Ga₇As₂P₂Sb₃ (P1, No. 1) / HSEsol / calculated E_gap: 0.96 eV
IrCoGeSi (P21), (100) surface, 9.4 Å film / DFT-PBE / calculated E_gap: 0.00 eV
wurtzite GaAs (P63mc), (10-10) surface, 10.4 Å film / DFT (LDA) / calculated E_gap: 0.89 eV [experiment: bulk GaAs (F-43m): band gap = 1.43 eV (bulk)]
B₂NP (Cm, No. 8) / revPBE+D3(BJ) / calculated E_gap: 0.00 eV